First-principles data

O vacancy near the (11-20)-oriented 4H-SiC/SiO2 interface, d = 4.7 Å from interface 2 into a-SiO2, local coordination 2 × Si
functional: HISS
remark: one site in one model; not converged with the cell's size; the same calculation in HSE06 missed its lab check
effective correlation energy U (charge +1): -1.58 eV

nitrogen-on-oxygen substitutional defect in InGaZnO4 (amorphous), at an O site originally bonded to Ga at 1.92 Å, Zn at 2.00 Å, Ga at 2.11 Å, In at 2.25 Å
functional: DFT-HSE06
remark: a learned potential made the glass; not checked against measurements, and a related check on crystals missed; a single hole may be bound too weakly; one site in one model
effective correlation energy U: -0.29 eV